First-principles data

We ran r2SCAN + T-matrix and Boltzmann transport on Cl_C in zincblende CSi (charge state +1, free-carrier scattering neglected) (remark: this method missed its lab check on dopants that give free carriers; the defect's scattering is probably a little low; may not be converged in the phonon mesh) and found that its threshold defect concentration (lowering the lattice thermal conductivity at 300 K by 10%) is 3.3e+18 cm⁻³ and its threshold defect concentration (lowering the lattice thermal conductivity at 300 K by 50%) is 7.9e+19 cm⁻³.